DFT results

We ran r²SCAN on Al$_2$UO$_6$ (space group C2/m) (temperature: 300) and found that its largest principal value of the r2SCAN BTE lattice thermal conductivity tensor at room temperature is 19.78 W/mK, its minimum over directions of the lattice thermal conductivity κ$_l$ at room temperature from r2SCAN Boltzmann transport is 9.84 W/mK, its κ$_{ph}$ anisotropy ratio (max/min, 300 K, r2SCAN-BTE) is 2.01, its κ$_L$ (avg., isotopically pure, 300 K, r2SCAN-BTE) is 14.71 W/mK, its mean phonon Γ/ω at room temperature (r2SCAN BTE) is 1.5 % and its relative coherence contribution to the lattice thermal conductivity at room temperature (BTE, r2SCAN) is 3 %.